Simulation summary

crystal  symmetry  method  result
orthorhombic Fe₂PdZn  Pmm2, #25  DFT (PBE)  net magnetic moment 0.00 μB per atom
tetragonal ordered Hf₀.₅Zr₀.₅O₂  P-4m2, #115  optB86b-vdW  calculated band gap 4.26 eV
trigonal SrCr₂Si₂O₈  P-3c1, #165  PBE+U  volume 15.1 Å³ per atom
BiGa2AlP4  Pm  PET-OMat-S (machine-learned potential)  shear modulus (Hill average) 21.53 GPa; Young's modulus (Hill average) 56.68 GPa; Poisson's ratio (Hill average) 0.316; longitudinal speed of sound in a polycrystal 4.234 km/s; transverse speed of sound in a polycrystal 2.194 km/s; elastic Debye temperature 256.5 K